Computed values

| Compound | Symmetry | Case | Theory | Remark | Result |
|---|---|---|---|---|---|
| gaseous Mg(OH)(Me-amd) | - | name: (N,N'-dimethylacetamidinato)(hydroxo)magnesium | binary-encounter-Bethe (BEB) theory on G0W0 levels//ωB97X-D3(BJ) | not checked against measurements | electron energy at the peak of the ionization cross section 74 eV |
| bare Ge(100), with buckled dimers (p(2×2)) | - | surface Ge atom (bonded to 3 Ge, and to N of the adsorbate; 0.4 Å below the adsorbate-free surface's top heavy atom) beside the adsorbed product of the step Ta(NMe2)5 → Ta(NMe2)4* + NMe2*, coverage 0.78 per nm² | r2SCAN on r2SCAN+rVV10 geometries | the product may have lower forms | Bader charge of Ge (ground state) 0.50 e; Bader charge of Ge (with the core hole, counting its charge) 0.28 e |
| C | No. 227 | substitutional Pt dopant, charge 0 | r2SCAN | such values missed their lab check; the ground state's spin is unsure; one k-point can split like atoms by about 0.3 eV | initial-state C 1s binding-energy shift from the perfect crystal (mean over 2 atoms 2.7 Å from the defect's centre, the highest in value of 3 sorts there) 0.36 eV; initial-state C 1s binding-energy shift from the perfect crystal (mean over 2 atoms 3.9 Å from the defect's centre) -0.37 eV |
| second intermediate in the aqueous cleavage of the Si-Si bond of Si(OH)3-SiH2PH2 (a cluster model of phosphorus-doped silicon) by HF2⁻ | - | 3 further explicit waters, etchant at 1 mol/L, associative path; at this point: with the bond broken and a new group on the center | ωB97M-V/SMD//B3LYP-D4 | - | intrinsic atomic orbital charge on the central Si 1.99 e; intrinsic atomic orbital charge on the leaving Si -0.19 e; Si-F Wiberg bond order (new bond) 0.61 |